| Compound | Space group | System | Method | Remark | Result |
|---|---|---|---|---|---|
| initially bare Si(100), with buckled dimers (p(2×2)), after adsorbing 13.5 H per nm² | - | 1.18 nm² cell | r²SCAN+rVV10 | a rebuilt layer, which a real surface needn't reach; this method missed its lab check on level shifts | shift of the vacuum level from the unmodified surface (against the potential deep in the slab) -0.36 eV |
| WSi2 | I4/mmm | off-center Cl on W's site | r2SCAN meta-GGA | not checked against measurements | formation energy relative to that of Cl's most stable site (extreme W-rich limit, where a native defect costs no energy) 5.79 eV; formation energy relative to that of Cl's most stable site (extreme Si-rich limit, where a native defect costs no energy) 0.00 eV; formation energy relative to that of Cl's most stable site (chemical potentials midway between their two extremes) 1.66 eV |
| Si on Hf's site in a stack of monoclinic HfO2(010) between TiN(001) electrodes with 3.7 more O per nm² | - | 3.6 Å from the electrode's outer plane at interface 1, in the monoclinic HfO2, at a site bonded to 6 O, 9.4×10¹³ per cm² | LAK | one site in one model; includes a wider rearrangement of the stack; not checked against measurements | formation energy at the electrode's Fermi level (against Si and hcp Hf) 2.82 eV |
| the reaction SiCl3F* → SiCl3* + F* on Si-terminated PtSi(011) (axes b < a < c) | - | - | rev-vdW-DF2 | this method missed its lab check | activation barrier from the adsorbed reactant 0.94 eV; energy of the transition state relative to the gas-phase reactant 0.57 eV |
| α-cristobalite SiO2(101) with 4.9 single silanols per nm² | - | reaction O-GaEt2* + H2O → O-GaEt(OH)* + C2H6 (co-reactant's ligand exchange; following O-H* + GaEt3 → O-GaEt2* + C2H6; the grafted Ga is bonded to one O and one OH of the surface), 1.63 nm² cell | ωB97M-V//r²SCAN+rVV10 | r2SCAN+rVV10 missed its lab check on barriers | activation barrier (from the adsorbed state) 1.40 eV; transition-state energy (relative to the separated reactants) 0.56 eV; reverse barrier (from the adsorbed products) 1.33 eV |
| amorphous In-Zn mixed oxide with a molar In-to-Zn ratio of 1:1 | - | O atom (bonded to 4 Zn; 3.07 Å from the defect) at an O vacancy holding one H (charge +1; as H on metal; the missing O was bonded to 3 In and 1 Zn; nearest metals Zn at 2.0 Å, In at 2.2 Å, In at 2.2 Å, In at 2.7 Å and Zn at 3.3 Å) | HSE06 on r²SCAN geometries | such values missed their lab check; a learned potential made the glass | quadrupole coupling C_Q of ¹⁷O 2.82 MHz |
| the gas-phase silylation Ru(EtCp)(dmpd) + SiH4 → Ru(SiH3)(dmpd) + EtCpH | - | EtCpH: 1-ethylcyclopentadiene, dmpd: 2,4-dimethylpentadienyl | r²SCAN-D4//ωB97X-D3(BJ) | not checked against measurements; the saddle lies below the separated products; part of the path wasn't followed, so the barrier may be higher | activation enthalpy at 298 K (from separated reactants, singlet path) 116.0 kJ/mol |
| gas-phase dissociative ionization e⁻ + Si(NEt2)(OMe)3 → Si(NEt2)(OMe)2 + OCH3⁺ (rearranged) + 2 e⁻ | - | - | PBE0-D3(BJ)//ωB97X-D3(BJ) | not checked against measurements | thermochemical threshold energy at 0 K 12.32 eV |
| SiH3(NMe2) adsorbed on hydroxylated wurtzite ZnO(0001), with 5.6 bridging OH per nm² | - | coverage 0.92 per nm², intact | r²SCAN+rVV10 | the slab has an unscreened polarization field; a bond of the surface opens | net Bader charge on the adsorbate 0.22 e; vacuum level shift on adsorption 0.73 eV |
| amorphous In-Zn mixed oxide with a molar In-to-Zn ratio of 1:5 | - | Zn atom (bonded to 3 O; to 4 O without the defect; 1.95 Å from the defect) at an O vacancy (charge 0; the missing O was bonded to 4 Zn; nearest metals Zn at 1.5 Å, Zn at 1.8 Å, Zn at 2.0 Å, Zn at 2.4 Å and Zn at 3.2 Å) | r2SCAN meta-GGA | not checked against measurements; a learned potential made the glass; with the core hole its sign may differ | initial-state Zn 1s binding-energy shift (relative to its element's mean in the defect-free film) 0.84 eV; initial-state Zn 1s binding-energy shift (relative to the same atom without the defect) 0.59 eV |
| Ti adatom on a freestanding GaS monolayer | - | - | r²SCAN+rVV10 with spin–orbit coupling | such values missed their lab check | transition level above valence band (+2/+1) 0.21 eV; transition level below conduction band (+2/+1) 2.59 eV; transition level relative to the vacuum level (+2/+1) -6.28 eV; transition level above valence band (+1/0) 1.00 eV; transition level below conduction band (+1/0) 1.81 eV; transition level relative to the vacuum level (+1/0) -5.49 eV |
| H–As pair (neutral atoms, isolated) | - | lowest electronic state found, relative to the separate atoms | scalar-relativistic ωB97M-V | not checked against measurements | interaction energy (0.6 Å apart) 45.80 eV; interaction energy (0.7 Å apart) 26.87 eV; interaction energy (0.8 Å apart) 15.08 eV; interaction energy (0.9 Å apart) 7.702 eV; interaction energy (1 Å apart) 3.109 eV; interaction energy (1.1 Å apart) 0.296 eV |
| protonolysis reaction TaCl5 + HN(CH3)2 → Ta(N(CH3)2)Cl4 + HCl in the gas phase | - | - | PBE0-D3(BJ)//ωB97X-D3(BJ) | the same calculation in ωB97M-V missed its lab check on activation energies | activation enthalpy at 298 K (from separated reactants, singlet path) 30.9 kJ/mol |
| the reaction Al(CH3CH(CH2)CH3)2* + TaCl5* → Al(CH3CH(CH2)CH3)2Cl* + TaCl4* on Al-terminated Al3Ta(110) | - | - | RPBE//rev-vdW-DF2 | this method puts whole depositions too far uphill; a pose with a barely broken bond is lower; the program warned about an electronic state | reaction energy (each species adsorbed separately) -1.23 eV |
| gas-phase dissociative ionization e⁻ + LaH(OMe)2 → LaH(OMe)⁺ + OCH3 + 2 e⁻ | - | - | r²SCAN-D4//ωB97X-D3(BJ) | not checked against measurements | thermochemical threshold energy at 0 K 9.70 eV |
| reaction of H2O2 with SiF3(SiH2OH) in water to give H2O and SiF3(OSiH2OH) | - | undissociated molecules at 1 mol/L in pure water, no explicit solvent | PBE0-D3(BJ)/SMD//B3LYP-D4 | checked against only a few measurements | Gibbs energy of reaction at 25 °C -547.7 kJ/mol |